Simulation summary

1. CsCaP (P4/nmm), -1% biaxial strain in the (001) plane: GGA-PBEsol volume 33 Å³ per atom
2. strontium tin fluoride SrSnF<sub>6</sub> (R-3m): SevenNet-0 (machine-learned potential) formation energy -3.0 eV per atom
3. gamma-Ge<sub>3</sub>N<sub>4</sub>, -1.5% uniaxial strain along [111]: PBEsol+D3(BJ) volume 10 Å³ per atom
4. Fr2SbIBr4 (I4mm): r²SCAN (remark: doubtful) mean electron effective mass 1.53 electron masses
5. RhNiHg2 (P4/mmm): HSE elastic Debye temperature 252.5 K
6. intermetallic MnFe<sub>2</sub> (Cmcm): r²SCAN lowest optical phonon at the zone centre (negative if imaginary) 167.0 cm⁻¹
7. PCl<sub>3</sub> (P-1): r²SCAN-L theoretical smallest direct gap 3.787 eV
8. Zr2Cu3In2 (R-3m), on the lattice of Zr2Ir3In2: HSE theoretical band gap 0.0 eV
9. Au<sub>2</sub>HPS<sub>4</sub> (P1), +3% biaxial strain in the (001) plane, other dimensions held: SOGGA11-X theoretical band gap 5.0 eV
10. zinc phosphide Zn<sub>7</sub>P (Fm-3m), on the lattice of Cu7P: rev-vdW-DF2 density of states within about 0.2 eV of the Fermi level 0.258 states/eV per atom
11. CdAl2SeTe3 (P1): vdW-DF-cx theoretical band gap 1.6 eV
12. intermetallic LaCoGa<sub>3</sub> (I4mm): WC density of states within about 0.2 eV of the Fermi level 0.810 states/eV per atom
13. fergusonite LuNbO<sub>4</sub>, +2.4% uniaxial strain along [100], other dimensions held: r²SCAN energy relative to the unstrained cell 4.879 meV/atom, uniaxial stress, positive in tension 5.269 GPa
14. intermetallic Sc<sub>2</sub>Ti<sub>3</sub>Ir (R-3m): GGA-PBEsol (remark: without LO-TO splitting) highest zone-center phonon frequency 318 cm⁻¹
15. zirconium titanium niobium nitride ZrTi<sub>4</sub>NbN<sub>6</sub> (P3m1): PET-OMAD-S (machine-learned potential) lowest optical phonon at the zone centre (negative if imaginary) 101.4 cm⁻¹
16. GaGeSb (P-3m1): SevenNet-l3i5 (machine-learned potential) bulk modulus 41 GPa